| compound | space group | case | theory | result |
|---|---|---|---|---|
| AgMoO2(AsO4) | #19 | - | Boltzmann equation in the hybrid HSE06 | HSE06 mean relative line width of the phonon modes at 300 K from the Peierls-Boltzmann equation 9.09 % |
| La2PbO | #166 | temperature: 300 | Boltzmann equation in the hybrid HSE06 | HSE06 mean relative line width of the phonon modes at 300 K from the Peierls-Boltzmann equation 4.00 %; HSE06 BTE fraction of phonon thermal conductivity arising from intermode tunneling at 300 K 3.00 % |
| Cs3ErTe3 | C2/m | - | Boltzmann equation in the hybrid HSE06 | HSE06 mean relative line width of the phonon modes at 300 K from the Peierls-Boltzmann equation 8.60 % |
| La4AuTe3 | Pm-3m | temperature: 300 | Boltzmann equation in the hybrid HSE06 | HSE06 mean relative line width of the phonon modes at 300 K from the Peierls-Boltzmann equation 1.34 %; HSE06 BTE fraction of phonon thermal conductivity arising from intermode tunneling at 300 K 5.80 % |
| SnVO4 | Cmmm | temperature: 300 | Boltzmann equation in the hybrid HSE06 | HSE06 mean relative line width of the phonon modes at 300 K from the Peierls-Boltzmann equation 2.07 %; HSE06 BTE fraction of phonon thermal conductivity arising from intermode tunneling at 300 K 2.33 % |
| Ti2VO4 | #43 | temperature: 300 | Boltzmann equation in the hybrid HSE06 | HSE06 mean relative line width of the phonon modes at 300 K from the Peierls-Boltzmann equation 1.45 %; HSE06 BTE fraction of phonon thermal conductivity arising from intermode tunneling at 300 K 4.96 % |
| TiVO3 | R-3 | temperature: 300 | Boltzmann equation in the hybrid HSE06 | HSE06 mean relative line width of the phonon modes at 300 K from the Peierls-Boltzmann equation 1.63 %; HSE06 BTE fraction of phonon thermal conductivity arising from intermode tunneling at 300 K 2.84 % |
| Cu4MnSe4 | I-42m | temperature: 300 | Boltzmann equation in the hybrid HSE06 | HSE06 mean relative line width of the phonon modes at 300 K from the Peierls-Boltzmann equation 4.11 %; HSE06 BTE fraction of phonon thermal conductivity arising from intermode tunneling at 300 K 4.93 % |
| gadolinium zirconate pyrochlore | - | - | Boltzmann equation in the hybrid HSE06 | HSE06 mean relative line width of the phonon modes at 300 K from the Peierls-Boltzmann equation 17.08 % |
| Mn3TeO6 | R-3 | temperature: 300 | Boltzmann equation in the hybrid HSE06 | HSE06 mean relative line width of the phonon modes at 300 K from the Peierls-Boltzmann equation 3.44 %; HSE06 BTE fraction of phonon thermal conductivity arising from intermode tunneling at 300 K 15.34 % |
| Rb2NaCuF6 | Fm-3m | temperature: 300 | Boltzmann equation in the hybrid HSE06 | HSE06 mean relative line width of the phonon modes at 300 K from the Peierls-Boltzmann equation 5.11 %; HSE06 BTE fraction of phonon thermal conductivity arising from intermode tunneling at 300 K 9.71 % |
| Sm2Ti2O7 | Fd-3m | - | Boltzmann equation in the hybrid HSE06 | HSE06 mean relative line width of the phonon modes at 300 K from the Peierls-Boltzmann equation 30.73 % |